Computed values

At the LDA level, Ga on the Zn site (Ga(Zn)) in BaNi3Zn2 (space group P6/mmm, #191) (x_Ga = 8.33%) shows a DOS within ~0.4 eV of E_F of 0.505 states/eV per atom. According to r2SCAN+SOC, TaRh6Pt5 (space group Cmmm) has a DOS within ~0.4 eV of E_F of 1.075 states/eV per atom. According to r2SCAN, LaSc2NO2 (space group P-3m1, #164) has a formation enthalpy of -2.9 eV atom⁻¹. According to PBEsol, a (101) film of Sc2ZrGa2 (about 12 Å thick (on the ordered crystal's own axes)) has an electron work function of 3.5 eV. At the LDA level, a neutral vacant La site (Vac(La)) in La3ZrSb5 (space group P63/mcm, #193) (36-atom supercell, referenced to the pure elements) (remark: doubtful: it includes the strain energy of another functional's geometry) shows a formation enthalpy of 4.3 eV. According to vdW-DF2, SrSn3 (space group R-3m, #166) has a DOS within ~0.4 eV of E_F of 0.473 states/eV per atom. According to r2SCAN, the (110) face of HfNbTi3C5 (space group I4mm, #107) (6.6-Å-thick slab) has a mean nearest-neighbour distance of 2.139 Å, a film thickness measured between the outermost atomic centers of 4.601 Å and a shortest interatomic contact of 2.068 Å. According to vdW-DF-cx, YSc2Al (space group P4/mmm, #123) has a DOS within ~0.4 eV of E_F of 1.234 states/eV per atom. According to HSE06, a neutral vacant Na site (Vac(Na)) (13-fold site) in Na5GaGe2 (space group P21/m, #11) (simulation box of 32 atoms) has a calculated widest band gap in the vicinity of the Fermi level of 0.330 eV and a calculated gap between the highest occupied and lowest unoccupied levels of 0.000 eV. At the PBEsol+D3(BJ) level, BaHSeBr (space group Cmc21, #36) (remark: doubtful) shows a m_e* of 0.48 m_e. At the r2SCAN+SOC level, Ti on the Ca site (Ti(Ca)) in Ca2CoC (space group I-42d, #122) (1/12 substitution) (remark: doubtful: it includes the strain energy of another functional's geometry) shows a ΔE_sub of 0.5 eV. According to HSE06, Au3In3S3Te2Se (space group Cm, #8) (remark: doubtful: this method may have relaxed the cell to another structure than the given one) has a volume of 30 Å³ per atom.